Simulation summary

Compound  Case  Theory  Remark  Thermochemical threshold at 0 K [eV]
the gas-phase dissociative ionization e⁻ + Ru(CO)2 → Ru(CO) + CO⁺ + 2 e⁻  -  PBE0-D3(BJ)//ωB97X-D3(BJ)  not checked against measurements  15.83
electron-attachment-induced cleavage of vapor-phase SiH(NCO) into neutral Si(NCO) and the atomic hydrogen anion  -  PBE0-D3(BJ)//ωB97X-D3(BJ)  not checked against measurements  2.35
gas-phase dissociative electron attachment e⁻ + Te(OH)(OEt) → Te(OH)⁻ + OEt  -  r2SCAN-D4//ωB97X-D3(BJ)  not checked against measurements; a structure keeps a stray imaginary mode  0.44
gas-phase electron-impact dissociative ionization Fe(CO)$_{3}$ + e⁻ → CO⁺ + Fe(CO)$_{2}$ + 2e⁻  -  ωB97M-V//ωB97X-D3(BJ)  not checked against measurements  15.34
the gas-phase dissociative electron attachment e⁻ + TeBr(NH2) → Te(NH2) + Br⁻  -  r2SCAN-D4//ωB97X-D3(BJ)  not checked against measurements  -0.99
gas-phase dissociative ionization e⁻ + GeMe2Br → GeMe2⁺ + Br + 2 e⁻  -  PBE0-D3(BJ)//ωB97X-D3(BJ)  not checked against measurements  10.44
gas-phase electron-impact dissociative ionization RuH(PF$_{3}$)$_{4}$ + e⁻ → PF$_{3}$⁺ + RuH(PF$_{3}$)$_{3}$ + 2e⁻  -  PBE0-D3(BJ)//ωB97X-D3(BJ)  not checked against measurements  13.08
the gas-phase dissociative ionization e⁻ + Ru(dmpd) → Ru⁺ + dmpd + 2 e⁻  dmpd: 2,4-dimethylpentadienyl  ωB97M-V//ωB97X-D3(BJ)  not checked against measurements; unsure, as CCSD(T) disagrees; an atom's spin-orbit lowering may be too small  9.92
dissociative electron capture by gaseous SO$_{2}$Br to give SO$_{2}$⁻ and atomic bromine  -  r2SCAN-D4//ωB97X-D3(BJ)  not checked against measurements  -0.82
the gas-phase dissociative electron attachment e⁻ + LaI3 → LaI2⁻ + I  -  ωB97M-V//ωB97X-D3(BJ)  not checked against measurements  2.29
the gas-phase ion-pair formation e⁻ + Et2S → CH3CH2SCH2CH2⁺ (rearranged) + H⁻ + e⁻  parent molecule: diethyl sulfide  PBE0-D3(BJ)//ωB97X-D3(BJ)  not checked against measurements  9.59
gas-phase dissociative ionization e⁻ + SiH2(py) → SiH(py) + H⁺ + 2 e⁻  py: pyridine  ωB97M-V//ωB97X-D3(BJ)  not checked against measurements  16.50